First-principles data

ordered RuSi0.5Ge0.5 [P-3m1, No. 164], 3/3 SL by PBEsol => density of electronic states g(E) within roughly 0.4 eV on either side of the Fermi level 0.230 states/eV per atom